DFT results

| Crystal | Space group | Theory | Result |
|---|---|---|---|
| BaPdSe₂O₆ | C2/c, no. 15 | DFT-r2SCAN | computed minimum vertical band gap 2.238 eV |
| Ti₂Sn₂PtS₁₀ | P-3m1, no. 164 | r2SCAN+rVV10 | lowest zone-centre optic mode frequency (negative when imaginary) 15.54 cm-1 |
| KCu₂NbS₄ | Ama2, no. 40 | DFT-HSE06 | ΔH_f -0.98 eV per atom |
| Cd₃ZnS₃Se | P3m1, no. 156 | DFT-r2SCAN | ΔH_f -0.81 eV per atom |